DFT results

[strained cells' stresses (r2SCAN)] BeSnAsP in Cc: longitudinal elastic constant c_l (input to AMSET) = 141 GPa
[r2SCAN] Cu3NiPd2O6 in I4122: mass per unit volume = 6.96 g cm⁻³, E_compound − E_competing phases = 21 meV atom⁻¹, energy of cohesion = 4.24 eV per atom
[r2SCAN] CoBO3 in Ama2: mass per unit volume = 4.57 g cm⁻³, E_compound − E_competing phases = 128 meV atom⁻¹, energy of cohesion = 5.69 eV per atom
[HSE06] Mg4ZrN4 in P-1: calculated E_g^dir = 2.56 eV, mass per unit volume = 3.54 g cm⁻³, E_compound − E_competing phases = 117 meV atom⁻¹
[r2SCAN] K2Sn2Se3(211) surface in I213: surface energy γ = 0.2 J/m2
[r2SCAN+D4] RaHg2Te3 in Cmcm: net magnetic moment μ = 0.0 μ_B/atom
[r2SCAN] Ta3Sb(111) surface in Pm-3n: surface energy γ = 2.2 J/m2
[r2SCAN+rVV10] Cu2S(10-12) surface in P63/mmc (remark: perhaps lowered by a distortion): surface energy γ = 0.5 J/m2
[r2SCAN+rVV10] Bi2RuTe4(0001) surface in R-3m: surface energy γ = 0.1 J/m2
[HSE06+D3] Ag2SnTeSe2 in Cmc21: heat of formation = -0.2 eV per atom
[r2SCAN+rVV10] RbAgCdTe2(111) surface in Pnma (remark: perhaps lowered by a distortion): surface energy γ = 0.4 J/m2
[r2SCAN] BaNi2P2 in I4/mmm: modulus of rigidity = 41 GPa, Young modulus = 105 GPa
[r2SCAN+D4] SiS in Pnma: modulus of rigidity = 21 GPa, Young modulus = 52 GPa
[r2SCAN] MoCrC2 in P-6m2: heat of formation = 0.0 eV per atom
[the Boltzmann equation for a metal (r2SCAN, scaled by Ziman's formula, with PBEsol's spin-orbit correction)] CaHf3B8 in P6/mmm: ρ_ph(77 K) from Ziman's formula (r2SCAN, with any SOC correction) = 1.41 uOhm cm
[r2SCAN] CsHg2F6 in Fm-3m: rms Fermi velocity = 4.76 10⁵ m/s, a-axis plasma frequency = 2.82 eV, b-axis plasma frequency = 2.82 eV, c-axis plasma frequency = 2.82 eV
[HSEsol] BaBiScHfS6 in Pc: net magnetic moment μ = 0.0 μ_B/atom
[r2SCAN+U] spinel MnIn2O4: modulus of rigidity = 55 GPa, Young modulus = 147 GPa
[Boltzmann equation in PET-MAD, on a structure that the potential relaxed and DFT didn't] BeAl2As2Te in P3m1, temperature: 300: isotropic average of the lattice thermal conductivity κ_l at room temperature from MLP-based BTE calculations = 47.65 W/m·K, largest principal value of the lattice thermal conductivity tensor at room temperature (machine learning interatomic potential, phonon BTE) = 51.57 W/m·K, κ_L along the lowest-κ direction at room temperature (MLIP, BTE) = 39.81 W/m·K, lattice thermal conductivity anisotropy ratio κ_max/κ_min at room temperature (BTE, machine-learned potential) = 1.30, mean phonon thermal conductivity κ_ph at room temperature for isotopically pure material (Boltzmann transport, machine-learned force field) = 52.49 W/m·K, mode-averaged relative phonon linewidth ⟨Γ/ω⟩ (MLFF + BTE, 300 K) = 0.36 %
[strained cells' stresses (r2SCAN)] ZnSb2 in P41212, temperature: 600, bands: hse06, carriers: holes, doping: 19: longitudinal elastic constant c_l (input to AMSET) = 77 GPa
[Boltzmann equation in r2SCAN+rVV10] Cs2Hg2ZnTe4 in Ibam, temperature: 300: r2SCAN BTE mode-averaged phonon linewidth normalized by frequency at room temperature = 26.07 %
[HSE06] MgTa2N4 in Cmcm: atomic volume = 11 Å3/atom
[r2SCAN] K2SrBeI4Br2 in Cmc21: modulus of rigidity = 5 GPa, Young modulus = 12 GPa
[r2SCAN+rVV10] ZrTeSe2 in P21/c: heat of formation = -1.1 eV per atom
[r2SCAN] Si3Te5S in P21/c: atomic volume = 33 Å3/atom
[r2SCAN+rVV10] Si2TeS3(001) surface in P21: IP = 6.0 eV
[r2SCAN] YScZr2N4 in R-3m, (01-15) surface: surface energy γ = 1.8 J/m2
[r2SCAN] Ca12Al8Sb15As(100) surface in Pm: surface energy γ = 0.6 J/m2
[HSE06] VBO4 in I-4: calculated band gap = 4.5 eV
[HSE06+D3] NF3 in R3m: calculated E_g^dir = 9.32 eV, mass per unit volume = 1.67 g cm⁻³, E_compound − E_competing phases = -474 meV atom⁻¹
[r2SCAN] CaLuHf2N4 in R-3m: bulk modulus B_0 = 205 GPa
[r2SCAN+U] CuAu2O4 in P21/c: calculated band gap = 1.4 eV